PBE0-D3(BJ)/SMD//B3LYP-D4 with no outer waters predicts that the aqueous conversion of [Zn(C3H5O3)(H2O)5]⁺ (octahedral, singlet, ligand bound by 1 carboxyl O, protonated at alcohol O) to [Zn(C3H5O3)(H2O)3]⁺ (trigonal bipyramidal, singlet, ligand bound by 1 alcohol OH and 1 carboxyl O, protonated at coordinated alcohol O) (balanced by liquid water; ligand, in any protonation state: L-lactate) (remark: not checked against measurements) has a standard-state Gibbs free energy change (25 °C) of -1.5 kJ mol⁻¹.
scalar-relativistic CCSD(T) gives an isolated pair of neutral Ir and Tl atoms (lowest electronic state found, relative to the separate atoms) (remark: not checked against measurements; lacks spin-orbit coupling, which matters here) a pair interaction energy at an interatomic distance of 2.4 Å of -2.118 eV.
DD-r2SCAN + one-dimensional multiphonon theory with HSE06 coupling predicts that a N-on-Si antisite in β-Si3N4 (net spin 1 μB at charge -2 and 0 μB at charge -3) (remark: the repulsion is overstated; such values missed their lab check badly, and real capture can be far faster) has a direct multiphonon electron capture cross-section at 300 K, charge state -2 of 8.2e-21 cm².
r2SCAN on PBEsol geometries gives randomly located hydrogen interstitial defects (H_i) in AlRh [Pm-3m] (11.8 per 100 lattice sites) a Fermi-level DOS per atom of 0.34 states/(eV atom).
r2SCAN meta-GGA gives an In atom (bonded to 5 O; 3.68 Å from the defect) at an O vacancy (charge +2; the missing O was bonded to 1 Ga and 3 Zn; nearest metals Zn at 1.8 Å, Ga at 2.0 Å, Zn at 2.8 Å, Zn at 2.8 Å and In at 3.5 Å) in amorphous InGaZnO4 of low density (5.24 g/cm³) (remark: such values missed their lab check, which had only other elements; a learned potential made the glass; includes a lasting rearrangement of the glass; the sign means little, as η is near 1) a ¹¹⁵In quadrupolar coupling constant C_Q of -131 MHz and a quadrupole asymmetry parameter η of 0.98.
PBE0-D3(BJ) predicts that the gas-phase reaction Hf(NMe2)4 + NH3 → Hf(NH2)(NMe2)3 + HNMe2 (remark: not checked against measurements) has a heat of reaction at 298 K (ΔH, negative if exothermic) of 6.8 kJ mol⁻¹ and a ΔrS(298 K, 1 bar) of 32 J/(mol K).
r2SCAN meta-GGA predicts that substitutional N paired with substitutional Zn in diamond cubic Si (in its lowest form at each charge) has a (0/-1) acceptor level above the valence band of 0.08 eV, a pressure coefficient of the (0/-1) transition level relative to the valence band maximum of 13 meV/GPa and a rate of change with pressure of E_C − E_T for the (0/-1) level of -31 meV/GPa.
r2SCAN+rVV10 gives an unsupported 6-cation-layer HfO2 (001) slab cleaved from the tetragonal P42/nmc phase (indexed on a 3.6 × 3.6 × 5.2 Å cell, with 2 HCl taken up on each face per 25 Å² cell) (remark: not checked against measurements) an average cation–Cl bond length for surface Cl coordinated to 1 cation of 2.47 Å, an average Bader charge q(Cl) at surface sites with 1 nearest-neighbour cation of -0.66 e, an average surface M–O_4c bond length of 2.20 Å, a ⟨q_Bader⟩ of surface O_4c of -1.33 e, a ⟨M–OH⟩ bond length for surface OH shared by 2 metal centers of 2.07 Å and an avg. OH Bader charge (at the surface, bound to 2 cations) of -0.64 e.
r2SCAN on HSE06 geometries predicts that Al substituting for Si paired with F substituting for O in quartz (SiO2) [P3_221] (charge -1, spin 1/2, about C1 symmetry, nucleus: O with 1 Si at 1.57 Å and 1 Al at 1.72 Å, 3.76 Å from the atom with the most spin) (remark: this charge is never the stable one; in a test radical the isotropic part was over 25% off the all-electron value) has a ¹⁷O Fermi contact term of -7.09 MHz and a ¹⁷O anisotropic hfi parameter (A∥ − a)/2 of -1.86 MHz.
r2SCAN+rVV10 gives the band of the Si-H stretch of SiH2 bonded to two Ge (the higher in wavenumber of 2 such; one mode per cell) at the reacting site before the step Cl* + H* → HCl(g) (with both atoms from the first of two neighbouring top atoms that aren't dimerised (SiH-Cl and SiH-H); each site atom also has an outer H) on otherwise H-covered Ge(001)-2×1, with its top layer of Si (2.6 nm² cell) (remark: not checked against measurements; this method's intensities are noisy on Si and Ge, and weak ones by twofold or more) an IR intensity per cell with the field normal to the surface of 4.4 km/mol.
DD-RSH-CAM gives Sb substituting for Al in cubic AlAs a 300 K emission peak width (FWHM) for capture of a CBM electron by the +2 charge state of 0.29 eV.
r2SCAN+rVV10 predicts that one Ni atom on free-standing graphene with a divacancy whose 4 rim atoms are replaced by N (remark: this method missed its lab check) has an adsorption energy at the most stable site, relative to the isolated atom (positive = bound) of 7.89 eV, an energy relative to bulk Ni at its deepest site of -3.04 eV and a ΔE at the most stable site, relative to an adatom on the defect-free sheet of -6.69 eV.